Calculated properties

Within MACE-MPA-0 (machine-learned potential), CaOsRuO6 (P312) is found to have an enthalpy of formation of -1.63 eV/atom.
Within PBEsol+DMFT, the Ta-Ir-Ni compound TaIrNi (P6_3/mmc) is found to have a largest long-lived d-shell local moment in the paramagnetic state of 0.005 μB, a max. instantaneous d moment of 1.039 μB and a QP mass enhancement of 1.045.
Within HSE06 hybrid DFT, the calcium tin oxide Ca6SnO8 (Fm-3m) is found to have an electron effective mass m* of 0.40 m_e.
VZr2CN2 (Imm2) was studied in PET-OMAD-S (machine-learned potential), where its Hill shear modulus equals 140.8 GPa, its Young's modulus (Voigt–Reuss–Hill average) equals 352.8 GPa, its Voigt-Reuss-Hill Poisson ratio ν_VRH equals 0.253, its longitudinal sound velocity v_l (polycrystalline) equals 7.858 km/s, its speed of sound (shear waves, polycrystal) equals 4.521 km/s and its Debye temperature Θ_D from the average sound velocity equals 672.5 K.
Within HSE06 hybrid DFT, Al3NPAs (Imm2) (P = 7.5 GPa) is found to have a computed minimum direct band gap of 1.366 eV.
K2AuBr2Cl2 (Cmmm) ((001)-plane biaxial strain: -0.5%) was studied in HSE06 hybrid DFT, where its lowest optical-branch frequency at the BZ center (negative for an imaginary mode) equals 43.17 cm-1.
the tin indium oxide Sn3InO (Pm-3m) (+2% biaxial strain in (001), no Poisson relaxation) was studied in r2SCAN meta-GGA, where its mean nearest-neighbor separation equals 2.661 Å, its d_min(Sn–first shell) equals 2.433 Å and its first-shell Sn bond distance (max.) equals 2.482 Å.
the cobalt silicide CoSi (Pnma) ((001)-plane biaxial strain: -2.4%) was studied in MACE-MPA-0 (machine-learned potential), where its E_strained − E_unstrained equals 13.19 meV atom⁻¹ and its average in-plane stress (tensile positive) equals -7.892 GPa.
Within DFT-LDA, AgMgBO3 (P-1) is found to have a computed band gap of 1.56 eV.
Within r2SCAN+D3(BJ)-ATM+SOC, In3Ga3As4Sb2 (P3m1) is found to have a volume per atom of 27.4 Å³/atom.
ZrRuIrAl (F-43m) was studied in mTASK (remark: doubtful), where its electron effective mass m* equals 0.09 m_e.
the gold bismuth telluride AuBiTe2 (R-3m) was studied in GAM, where its enthalpy of formation equals 0.02 eV/atom.